DFT results

ZrTiSi2 [Pmn21], (100) surface, 7.5 Å film / GGA-PBE / surface energy σ: 1.8 J/m2